First-principles data

According to DFT (r2SCAN), the recoil ejection of N from the surface of bare GaN(10-10) (kick along the outward normal to the N atom, which has 3 N-Ga bonds to the surface and is outermost, 0.99 nm² cell at 0 K) (remark: not checked against measurements) has a single-point removal energy of neutral N with no geometry optimization of 6.89 eV.
At the DFT (r2SCAN) level, Co replacing Al at the coincident-site interface formed by Al-terminated θ-CuAl₂(001) and O-terminated α-quartz SiO₂(0001) (solute in place of Al, 3.4 Å away from the interface plane, areal density one solute per 1.08 nm², 3:5 cell matching, rotation angle 15°, SiO₂ in-plane strains of 3.5% and -0.4%) (remark: not checked against measurements; an idealized interface, with no sites tried inside the SiO2; the partner has distorted; may depend strongly on the coverage) shows an energy of the segregated solute minus that of the solute on a substitutional site in bulk CuAl₂ of -0.32 eV.
At the PBEsol + harmonic transition-state theory on rescaled r2SCAN geometries and vibrations level, N migration by the interstitial mechanism in Ti (P63/mmc) (in the fastest direction, within the (001) plane) (remark: the same calculation in r2SCAN missed its lab check on diffusivities) shows a log₁₀ D (D in m²/s) at 100 °C of -37.4, a log₁₀ D (D in m²/s) at 400 °C of -23.2, a log₁₀ D (D in m²/s) at 800 °C of -16.6, a diffusion activation energy Q (from the slope of the Arrhenius plot at 400 °C) of 2.36 eV and a common logarithm of the diffusion frequency factor D₀ in m²/s at 400 °C of -5.6.
At the DFT (r2SCAN) level, an O atom (bonded to 1 In, 1 Ga and 2 Zn; 3.34 Å from the defect) at an O vacancy (charge +2; the missing O was bonded to 2 In and 1 Ga; nearest metals Ga at 2.0 Å, In at 2.2 Å, In at 2.5 Å, Ga at 3.3 Å and Zn at 3.6 Å) in a-In–Ga–Zn–O with cation ratio In:Ga:Zn = 2:1:2 (remark: such values missed their lab check; a learned potential made the glass; includes a lasting rearrangement of the glass) shows a nuclear quadrupole coupling constant C_Q of ¹⁷O of 2.51 MHz and an asymmetry ηQ of the quadrupole coupling tensor of 0.73.
According to ωB97X-D3(BJ), the transition state of the gas-phase protolysis Ta(CH3)2Cl2F + HF → Ta(CH3)Cl2F2 + CH4 (singlet path) has an absolute value of the imaginary frequency of 619 cm⁻¹ and a sum of Hirshfeld charges on the atoms of the first reactant of 0.03 e.
According to r2SCAN+rVV10, pristine p(2×2)-reconstructed Si₀.₅Ge₀.₅(100) slab with tilted dimers after H adsorption at 9.8 per nm² (surface unit cell of 1.23 nm²) (remark: a rebuilt layer, which a real surface needn't reach; from a provisional projection; one random arrangement of the alloy) has an average H–Si ICOHP of added H bonded to 1 Si of -6.07 eV and a mean H-Si bond order (ICOBI) for added H bonded to 1 Si of 0.94.
According to transition-state theory on RPBE with PBEsol's prefactor, an isolated Ag atom adsorbed at the B-type ledge of Rh(111) (triangular microfacet geometry) (remark: the same calculation in r2SCAN+rVV10 missed its lab check on barriers) has a hopping rate per path for step descent at 25 °C of 850000 s⁻¹, a hopping rate per path for step descent at 100 °C of 1.5e+07 s⁻¹, a hopping rate per path for step descent at 250 °C of 3.9e+08 s⁻¹ and a hopping rate per path for step descent at 400 °C of 2.4e+09 s⁻¹.
At the r2SCAN on r2SCAN+rVV10 geometries level, a Mg atom (bonded to 3 C, and to 3 O of the surface) of intact adsorbed MgCp2 on clean (1̄11) face of ZrO₂ in the monoclinic phase (θ = 0.75 nm⁻²) (remark: partly dissociated, with a bond stretched by over 18%) shows a net Bader charge of the magnesium atom in the ground state of 1.65 e, a final-state Bader charge of Mg, including the core-hole charge of 2.11 e and an extra electrons in the adsorbate's Bader volumes with the core hole relative to the ground state (overestimate of charge transfer) of 0.25.
At the HISS level, Si dangling bond back-bonded to two Si and one O near the Al₂O₃/Si(001) interface (0.6 Å into the Si from interface 2, the lower (001) face of Si against Al2O3, total charge 0, reaction: Si-H + H′2 → Si-H′ + HH′) (remark: one path at one site in one model; the same calculation in HSE06 missed its lab check) shows a ΔEIS relative to a lone neutral passivated DB and H₂ gas of 0.19 eV, a relative energy of the transition structure (zero: neutral passivated defect alone + gaseous H₂) of 2.44 eV and an E_final − [E(isolated neutral passivated site) + E(H₂, gas)] of 0.18 eV.
According to harmonic transition-state theory on RPBE//rev-vdW-DF2, the surface reaction CH₃CH₂I_ads → CH₂CH₂I_ads + H_ads on Ir(111) with 11.6 × 10¹⁴ cm⁻² of preadsorbed F (1.03 nm² surface supercell) has a 200 °C forward rate constant, log10(k/s⁻¹) of -3.7, a 300 °C forward rate constant, log10(k/s⁻¹) of -1.1, a 400 °C forward rate constant, log10(k/s⁻¹) of 0.8 and a 300 °C reverse rate constant per site at unit coverages, log10(k/s⁻¹) of 5.5.
According to HSE06-D3(BJ)//r2SCAN+rVV10, the reaction Zr-O-H* + Zr(NMe2)4 → Zr-O-Zr(NMe2)3* + HNMe2 (next cycle's ligand exchange; following O-H* + ZrCl4 → O-ZrCl3* + HCl and then O-ZrCl3* + H2O → O-ZrCl2(OH)* + HCl and then O-ZrCl2(OH)* + H2O → O-ZrCl(OH)2* + HCl and then O-ZrCl(OH)2* + H2O → O-Zr(OH)3* + HCl; the grafted Zr is bonded to one O and one OH of the surface) on α-cristobalite SiO2(101) with 4.9 single silanols per nm² (1.63 nm² cell) (remark: r2SCAN+rVV10 missed its lab check on barriers) has an energy barrier relative to the adsorbed reactants of 0.13 eV, a TS energy relative to isolated reactants of -1.87 eV, an activation barrier for the reverse reaction, starting from the adsorbed products of 1.00 eV and an overall energy barrier including desorption (largest rise from any state to a subsequent one) of 1.34 eV.
At the DFT (r2SCAN) level, the recoil ejection of SiI from the surface of H-passivated Si(100)-2×1 (one H on every dimer atom) after H-to-I exchange at an areal density of 5.1 nm⁻² (outward momentum normal to the surface imparted to the entire SiI moiety, attached via 3 Si–Si bonds with its Si lying 2.35 Å beneath the topmost atom, 1.18 nm² simulation cell, 0 K) (remark: this method missed its lab check on differences between elements' cohesive energies) shows a frozen-fragment dissociation energy for loss of neutral SiI of 6.10 eV.
According to RPBE//rev-vdW-DF2, AlH(CH3)2 adsorbed on Al-terminated θ-CuAl2(001) precovered with 2.2 Me-amd per nm² (1.83 nm² cell, Me-amd: N,N'-dimethylacetamidinate) (remark: the same calculation in rev-vdW-DF2 missed its lab check on clean surfaces; the layer has a lower arrangement that the search missed; the clean surface's cell may differ in width) has a coverage-induced change in adsorption energy from the clean surface (positive if weaker) of 0.16 eV.
According to HSE06 ΔSCF on r2SCAN+rVV10 geometries, a surface F atom (bonded to Hf; 0.5 Å below the adsorbate-free surface's top heavy atom) beside intact adsorbed trisilylamine on surface-fluorinated (1̄11)-oriented monoclinic HfO₂ (fluorine areal density 18.3 nm⁻²) (θ = 0.76 nm⁻²) (remark: its lab check passed, but had no case like this; the surface is metastable, as it has a lower form; a bond of the surface opens) has a F 1s BE (vs. E_vac of the adsorbate-free surface, one-point calibration to experiment) of 691.12 eV.
At the r2SCAN+rVV10 level, an antiparallel bilayer of CdCl2 on SnSe2 in AbC CbA stacking (sites lettered from the bottom, anions in capitals, strained to a common lattice) (remark: not checked against measurements) shows an energy difference relative to the AbC AcB stacking configuration of 63.29 meV per unit cell, a van der Waals gap (distance between facing atomic planes) of 3.789 Å and an electrostatic potential step Δφ across the slab (vacuum above minus below) of 31.9 mV.
According to HSE06 on r2SCAN geometries, an O atom (bonded to 1 In, 2 Ga and 1 Zn; 3.71 Å from the defect) at an O vacancy with one H 3.9 Å away (charge -1; as H on metal; the missing O was bonded to 1 In, 2 Ga and 1 Zn; the metals nearest to the vacant site are Ga at 1.8 Å, In at 2.0 Å, In at 2.2 Å, Zn at 2.5 Å and In at 3.2 Å) in a-In–Ga–Zn–O with cation ratio In:Ga:Zn = 1:2:1 (remark: such values missed their lab check; a learned potential made the glass; the structure isn't a minimum in HSE06; metals trap two of the electrons, and in HSE06 such forms are almost never as stable as charge +1) has a nuclear quadrupole coupling constant C_Q of ¹⁷O of 4.30 MHz.